We ran CCSD(T)//ωB97X-D3(BJ) on gaseous AlHEt (name: ethylhydridoaluminium) and found that its adiabatic ionization energy is 6.52 eV. When gaseous (CH3)2CNH2 is calculated with ωB97M-V//ωB97X-D3(BJ) (remark: not checked against measurements), the adiabatic ionization energy is 5.21 eV. We ran B2GP-PLYP-D3(BJ)//ωB97X-D3(BJ) on gaseous Mo(CO)2(NO) (name: dicarbonyl(nitrosyl)molybdenum) (remark: not checked against measurements; spin-contaminated) and found that its adiabatic ionization energy is 6.04 eV. When gaseous CF2BrI (name: bromodifluoroiodomethane) is calculated with r²SCAN-D4//ωB97X-D3(BJ), the adiabatic ionization energy is 9.68 eV. We ran B2GP-PLYP-D3(BJ)//ωB97X-D3(BJ) on gaseous CoH2 (name: cobalt dihydride) (remark: not checked against measurements) and found that its adiabatic ionization energy (the cation is rearranged) is 7.08 eV, its vertical electron affinity is 1.55 eV, its adiabatic electron affinity is 1.57 eV and its anion vertical detachment energy is 1.57 eV. We ran ωB97M-V//ωB97X-D3(BJ) on gaseous LaClBr (name: bromochlorolanthanum) (remark: not checked against measurements) and found that its adiabatic ionization energy is 5.86 eV. When gaseous GeCl2(OtBu) (name: (tert-butoxo)dichlorogermanium) is calculated with r²SCAN-D4//ωB97X-D3(BJ) (remark: not checked against measurements; the ion is at best metastable), the adiabatic ionization energy is 7.77 eV. We ran ωB97M-V//ωB97X-D3(BJ) on gaseous CH3CHCH2CH2CH2CH3 (remark: not checked against measurements) and found that its adiabatic ionization energy is 6.90 eV. When gaseous CCl3I (name: trichloroiodomethane) is calculated with CCSD(T)//ωB97X-D3(BJ) (remark: not checked against measurements), the adiabatic ionization energy (the cation is in loosely held pieces) is 9.46 eV, the vertical electron affinity is 0.61 eV, the adiabatic electron affinity is 1.69 eV and the anion vertical detachment energy is 2.64 eV. We ran PBE0-D3(BJ)//ωB97X-D3(BJ) on gaseous TiF3Cl (name: chlorotrifluorotitanium) (remark: not checked against measurements) and found that its adiabatic ionization energy is 12.04 eV, its vertical electron affinity is 1.20 eV, its adiabatic electron affinity is 2.00 eV and its anion vertical detachment energy is 2.82 eV. We ran PBE0-D3(BJ)//ωB97X-D3(BJ) on gaseous WCl5(OiPr) (name: pentachloro(isopropoxo)tungsten) (remark: not checked against measurements; the ion is at best metastable) and found that its adiabatic ionization energy is 9.45 eV. We ran ωB97M-V//ωB97X-D3(BJ) on gaseous Mo(MeCp)(CO)2 (name: dicarbonyl(methylcyclopentadienyl)molybdenum) (remark: a ground state's spin is unsure) and found that its adiabatic ionization energy is 6.68 eV.